Calculated properties

V2BiGdO8 (I-4m2) was studied in r2SCAN, where its magnitude of CQ(Bi) equals 99.4 MHz and its max. NQR freq. (Bi) equals 16.6 MHz.
Within r2SCAN, TiCaN2 (Pmmn) is found to have a magnitude of CQ(Ti) of 10.5 MHz and a max. NQR freq. (Ti) of 2.14 MHz.
RbNa3N4O12 (R32) was studied in r2SCAN, where its magnitude of CQ(Na) equals 0.548 MHz and its max. NQR freq. (Na) equals 0.295 MHz.
V2CoCaBa2F14 (C2/c) was studied in r2SCAN+U, where its magnitude of CQ(Ca) equals 3.18 MHz, its max. NQR freq. (Ca) equals 0.630 MHz, its principal EFG component Vzz at the Co site equals 8.42 ×10²¹ V/m², its electric field gradient asymmetry η at the cobalt nucleus equals 0.56, its magnitude of CQ(Co) equals 85.5 MHz and its max. NQR freq. (Co) equals 17.7 MHz.
Within r2SCAN, Pd3PuK2H12 (R-3m) is found to have a magnitude of CQ(Pd) of 114 MHz and a max. NQR freq. (Pd) of 34.2 MHz.
Within r2SCAN, Ga2Ni3Sr (P6/mmm) is found to have a magnitude of CQ(Ni) of 0.664 MHz, a max. NQR freq. (Ni) of 0.333 MHz, a principal EFG component Vzz at the Ga site of -7.33 ×10²¹ V/m², an electric field gradient asymmetry η at the gallium nucleus of 0.00, a magnitude of CQ(Ga) of 30.3 MHz and a max. NQR freq. (Ga) of 15.2 MHz.
Within r2SCAN+rVV10, CsICl2 (R-3m) is found to have a magnitude of CQ(I) of 2994 MHz, a max. NQR freq. (I) of 898 MHz, a principal EFG component Vzz at the Cl site of 21.0 ×10²¹ V/m², an electric field gradient asymmetry η at the chlorine nucleus of 0.00, a magnitude of CQ(Cl) of 41.5 MHz and a max. NQR freq. (Cl) of 20.8 MHz.
Within r2SCAN+rVV10, RbGdHgS3 (Cmcm) is found to have a magnitude of CQ(Gd) of 232 MHz and a max. NQR freq. (Gd) of 119 MHz.
Within r2SCAN+U, MgNiTe2O6 (C2/c) is found to have a magnitude of CQ(Ni) of 2.74 MHz, a max. NQR freq. (Ni) of 1.37 MHz, a principal EFG component Vzz at the Te site of -46.6 ×10²¹ V/m² and an electric field gradient asymmetry η at the tellurium nucleus of 0.15.
LiAgHfCl6 (P-31c) was studied in r2SCAN, where its magnitude of CQ(Cl) equals 14.5 MHz and its max. NQR freq. (Cl) equals 7.80 MHz.
Ga3Mn2Ti3 (P-62m) was studied in r2SCAN, where its magnitude of CQ(Mn) equals 10.6 MHz, its max. NQR freq. (Mn) equals 3.18 MHz, its principal EFG component Vzz at the Ga site equals -7.28 ×10²¹ V/m², its electric field gradient asymmetry η at the gallium nucleus equals 0.68, its magnitude of CQ(Ga) equals 30.1 MHz and its max. NQR freq. (Ga) equals 16.2 MHz.
Within r2SCAN+U, CrOF3 (P41) is found to have a magnitude of CQ(O) of 1.75 MHz and a max. NQR freq. (O) of 0.472 MHz.
Within r2SCAN, La2RuAuIn (P21/m) is found to have a magnitude of CQ(In) of 351 MHz and a max. NQR freq. (In) of 58.5 MHz.
Within r2SCAN+rVV10, Zn2LaSr2As4 (C2/m) is found to have a magnitude of CQ(La) of 8.31 MHz, a max. NQR freq. (La) of 1.78 MHz, a principal EFG component Vzz at the Zn site of -1.11 ×10²¹ V/m², an electric field gradient asymmetry η at the zinc nucleus of 0.95, a magnitude of CQ(Zn) of 3.26 MHz and a max. NQR freq. (Zn) of 0.870 MHz.
Na2Ni(C5O5)2·6H2O (P-1) was studied in r2SCAN+U+rVV10, where its magnitude of CQ(Ni) equals 18.2 MHz and its max. NQR freq. (Ni) equals 10.1 MHz.
Pt2LaGeSb (P21/m) was studied in r2SCAN, where its magnitude of CQ(Ge) equals 28.6 MHz, its max. NQR freq. (Ge) equals 4.75 MHz, its principal EFG component Vzz at the Sb site equals 4.36 ×10²¹ V/m², its electric field gradient asymmetry η at the antimony nucleus equals 0.17, its magnitude of CQ(Sb) equals 57.2 MHz and its max. NQR freq. (Sb) equals 17.1 MHz.
Within r2SCAN+U, GaCuLaSrO5 (Cc) is found to have a magnitude of CQ(La) of 56.8 MHz, a max. NQR freq. (La) of 12.0 MHz, a principal EFG component Vzz at the Cu site of -11.6 ×10²¹ V/m², an electric field gradient asymmetry η at the copper nucleus of 0.11, a magnitude of CQ(Cu) of 62.0 MHz and a max. NQR freq. (Cu) of 31.0 MHz.
Within r2SCAN+rVV10, Cs2N3I (P4/mbm) is found to have a magnitude of CQ(I) of 36.1 MHz and a max. NQR freq. (I) of 10.8 MHz.
Within r2SCAN, SnGa4Zn2 (C2/m) is found to have a magnitude of CQ(Ga) of 18.4 MHz, a max. NQR freq. (Ga) of 9.21 MHz, a principal EFG component Vzz at the Sn site of -3.67 ×10²¹ V/m² and an electric field gradient asymmetry η at the tin nucleus of 0.90.
Within r2SCAN+rVV10, UTl2O2S2 (C2/m) is found to have a magnitude of CQ(O) of 0.426 MHz, a max. NQR freq. (O) of 0.123 MHz, a principal EFG component Vzz at the S site of -3.23 ×10²¹ V/m², an electric field gradient asymmetry η at the sulfur nucleus of 0.46, a magnitude of CQ(S) of 5.42 MHz and a max. NQR freq. (S) of 2.80 MHz.
TiZn2O4 (C2/m) was studied in r2SCAN, where its magnitude of CQ(Ti) equals 23.0 MHz and its max. NQR freq. (Ti) equals 4.83 MHz.
Within r2SCAN, CoSc2La (P4/mmm) is found to have a magnitude of CQ(Sc) of 1.89 MHz, a max. NQR freq. (Sc) of 0.404 MHz, a principal EFG component Vzz at the Co site of 0.55 ×10²¹ V/m², an electric field gradient asymmetry η at the cobalt nucleus of 0.00, a magnitude of CQ(Co) of 5.56 MHz and a max. NQR freq. (Co) of 1.19 MHz.
Gd5As2O10Br (C2/m) was studied in r2SCAN, where its magnitude of CQ(Br) equals 71.3 MHz and its max. NQR freq. (Br) equals 36.6 MHz.
Na2KCs3I6 (C2/m) was studied in r2SCAN+rVV10, where its magnitude of CQ(Na) equals 0.469 MHz and its max. NQR freq. (Na) equals 0.243 MHz.